{"compound": "GeSi3O8", "space_group": "C2, No. 5", "method": "HSE06@PBE", "calculated smallest direct gap [eV]": 6.736}
{"compound": "PdAg2", "space_group": "Immm, No. 71", "system": "external pressure of 6 GPa", "method": "DFT (PBE)", "lattice constant a [Å]": 2.857, "lattice constant b [Å]": 3.975, "lattice constant c [Å]": 8.506, "density [g/cm³]": 11.08, "mean distance to the nearest neighbour [Å]": 2.816, "shortest distance from Ag to its first shell of neighbours [Å]": 2.813}
{"compound": "Hf4C3N", "space_group": "R-3m, No. 166", "system": "(11-20) plane strained biaxially by -1.2%", "method": "DFT (PBEsol)", "lattice constant a [Å]": 3.218, "lattice constant c [Å]": 31.30, "density [g/cm³]": 13.44, "mean distance to the nearest neighbour [Å]": 2.244, "shortest distance from C to its first shell of neighbours [Å]": 2.226, "longest distance from C to its first shell of neighbours [Å]": 2.320}
{"compound": "CaZrO2Se", "space_group": "Amm2, No. 38", "method": "DFT (PBE)", "density [g/cm³]": 4.286, "mean distance to the nearest neighbour [Å]": 2.371, "lattice constant a [Å]": 5.513, "lattice constant b [Å]": 5.835, "lattice constant c [Å]": 5.835, "mean distance from the Zr site to its 2 nearest neighbours [Å]": 2.062}